Computed values

At the PBE level, trigonal InAl$_{3}$N$_{4}$ (space group P3m1, No. 156) shows a V/N of 11.9 Å³ per atom.
According to RPBE, orthorhombic Ca$_{3}$AsSb (space group Pmm2, No. 25) (remark: doubtful) has a directional harmonic mean hole mass ⟨1/m$_{h}$*⟩⁻¹ of 0.723 m₀.
At the PBEsol level, Sc2NbVAl4Sb4 (space group C222) (+1.6% biaxial strain in the (010) plane) shows a calculated electronic band gap of 0.00 eV.
At the PBE+D3(BJ) level, orthorhombic NbW$_{3}$S$_{8}$ (space group Pmm2, No. 25) (-1% (010) biaxial strain) shows a cell parameter a of 3.157 angstrom, a b-axis lattice constant of 12.01 angstrom, a unit-cell edge length c of 5.477 angstrom, a ρ of 7.202 g/cm3, a mean nearest-neighbour distance of 2.407 angstrom and a minimum first-shell distance around S of 2.400 angstrom.
According to MACE-MPA-0 (machine-learned potential), L12 PtAu$_{3}$ (uniaxially strained by -0.5% along [111]) has a V/N of 17.4 Å³ per atom.
At the PBE level, AlCoPtNi (space group Pmmm) (+2% uniaxial strain along [001], other dimensions held) shows a calculated electronic band gap of 0.00 eV.
According to PBE, Rb2TaNbO6 (space group P4/mmm) (+1.8% shear strain between [110] and [001]) has an E(ε) − E(0) of 1.435 meV/atom and a stress in shear of 1.893 GPa.
According to r2SCAN, W2TiVSe8 (space group Cmm2) has a ρ of 6.978 g/cm3, a mean nearest-neighbour distance of 2.450 angstrom, a cell parameter a of 8.671 angstrom, a b-axis lattice constant of 8.720 angstrom, a unit-cell edge length c of 6.913 angstrom and an average nearest-neighbor distance at the 3-coordinate Se site of 2.515 angstrom.
At the PBEsol level, InPbSi (space group P63/mmc) (remark: without LO-TO splitting) shows a highest phonon wavenumber at q = 0 (without LO–TO splitting) of 152 cm⁻¹.
At the PBEsol level, orthorhombic WRuO$_{4}$ (space group Cmmm, No. 65) (-1.5% (100) biaxial strain) shows a maximum first-shell O–neighbour separation r$_{max}$ of 2.009 angstrom and a lattice strain perpendicular to the (100) planes of 0.558 %.
According to PBE, SnGeSi6 (space group P-42m) (+2.25% uniaxial strain along [110], other dimensions held) (remark: without LO-TO splitting) has a highest phonon wavenumber at q = 0 (without LO–TO splitting) of 451 cm⁻¹.
At the PBEsol level, monoclinic CuZr$_{2}$ (space group C2/m, No. 12) (-1.2% (010) biaxial strain) shows a maximum first-shell Cu–neighbour separation r$_{max}$ of 3.251 angstrom and a lattice strain perpendicular to the (010) planes of 1.424 %.
At the HSE06 level, ScInO3 (space group P63/mmc) shows a calculated minimum direct band gap of 3.941 eV.
At the HSEsol level, Cd2Zn3S4Se (space group R3m) shows a calculated minimum direct band gap of 1.735 eV.
According to PBEsol, trigonal InGaP$_{2}$ (space group P3m1, No. 156) has a directional harmonic mean hole mass ⟨1/m$_{h}$*⟩⁻¹ of 0.173 m₀.
At the PBEsol level, tetragonal Be$_{2}$RuPt (space group P4/mmm, No. 123) (under +3.6% shear between [100] and [001]) shows a mean nearest-neighbour distance of 2.371 angstrom, a minimum first-shell distance around Be of 2.358 angstrom and a maximum first-shell Be–neighbour separation r$_{max}$ of 2.910 angstrom.